Computed values

Within r²SCAN, Cu₆AgGa (P6̄m2, no. 187) is found to have a volume of 13 Å³/atom. Within r²SCAN, PdTeO₄ (P2₁/c, no. 14) is found to have a volume of 12 Å³/atom. Within r²SCAN, Mo2Zn9Ga3 (P-3m1) is found to have a volume of 16 Å³/atom. Within r²SCAN, Pd₆AuSn (P4/mmm, no. 123) is found to have a volume of 16 Å³/atom. La₃Fe₂Cr₂CmO₁₂ (Pmm2, no. 25) was studied in r²SCAN+U, where its volume equals 12 Å³/atom. Sc₃Sb₂S (P3̄m1, no. 164) was studied in r²SCAN, where its volume equals 23 Å³/atom. Within r²SCAN+rVV10, SrAl₂Cl₈ (I4₁/acd, no. 142) is found to have a volume of 29 Å³/atom. Y₃IrSi₃ (C2/m, no. 12) was studied in r²SCAN, where its volume equals 20 Å³/atom. TiTaNb₁₄ (Cmmm, no. 65) was studied in r²SCAN, where its volume equals 18 Å³/atom. Ca₆Ag₂Sn₇ (C2/m, no. 12) was studied in r²SCAN, where its volume equals 28 Å³/atom. K₃Cu₂CrCl₉ (P3̄m1, no. 164) was studied in r²SCAN+U, where its volume equals 23 Å³/atom. Cs₂Pa(BO₃)₂ (R3̄m, no. 166) was studied in r²SCAN, where its volume equals 17 Å³/atom. TlNpO(PO₄) (C2/c, no. 15) was studied in r²SCAN+U, where its volume equals 16 Å³/atom. Within r²SCAN+rVV10, PuHBr₂ (P6₃/mmc, no. 194) is found to have a volume of 23 Å³/atom. KCuCo₃O₈ (C2/m, no. 12) was studied in r²SCAN+U, where its volume equals 14 Å³/atom. Within r²SCAN, BaPd₃Ga₂ (P6/mmm, no. 191) is found to have a volume of 19 Å³/atom. Within r²SCAN, Ca₂Pd₂P (C2/c, no. 15) is found to have a volume of 20 Å³/atom. Ti₄PdAu (P4/mmm, no. 123) was studied in r²SCAN, where its volume equals 16 Å³/atom. Gd₃Ni₈Sn₄ (P6₃mc, no. 186) was studied in r²SCAN, where its volume equals 17 Å³/atom. CaFeO₃ (R3̄c, no. 167) was studied in r²SCAN+U, where its volume equals 11 Å³/atom. LiPmPtSn (F-43m) was studied in r²SCAN, where its volume equals 20 Å³/atom. CuCdCr4S8 (F-43m) was studied in r²SCAN, where its volume equals 18 Å³/atom. Within r²SCAN, NiBe (Pm-3m) is found to have a volume of 9 Å³/atom. Within r²SCAN, Ni3Co3S8 (R-3m) is found to have a volume of 15 Å³/atom. C₁₂H₉NO₄ (P1̄, no. 2) was studied in r²SCAN+rVV10, where its volume equals 10 Å³/atom. Ti₂Ta₃Al₃ (Pmmm, no. 47) was studied in r²SCAN, where its volume equals 17 Å³/atom. K₃LiCr₂O₈ (P3̄m1, no. 164) was studied in r²SCAN, where its volume equals 15 Å³/atom. Within r²SCAN+rVV10, Ba₄IrCuZn₂ (P6̄m2, no. 187) is found to have a volume of 36 Å³/atom. Within r²SCAN, Y4RuZn (C2/c) is found to have a volume of 26 Å³/atom. Within r²SCAN, Ba₃Sr₃PuO₈ (R3̄m, no. 166) is found to have a volume of 20 Å³/atom. Y₂RhSi₂ (C2/m, no. 12) was studied in r²SCAN, where its volume equals 20 Å³/atom. Sr₃Zn (Pnma, no. 62) was studied in r²SCAN, where its volume equals 44 Å³/atom.